DFT results

| compound | space group | system | method | average DOS within approximately ±0.4 eV of the Fermi level [states/eV per atom] |
|---|---|---|---|---|
| NbCo<sub>2</sub>Al<sub>3</sub> | #123 | neutral aluminum vacancy (V<sub>Al</sub>) (4-fold site), 24-site supercell | DFT-r2SCAN | 0.422 |